Calculations on the Be_In defect in indium phosphide with r²SCAN+rVV10 yield a nearest-neighbour distance d_NN of Be (neighbour: P), charge -1 of 2.26 Å and a Δr(Be) from the lattice site, q = -1 of 0.05 Å.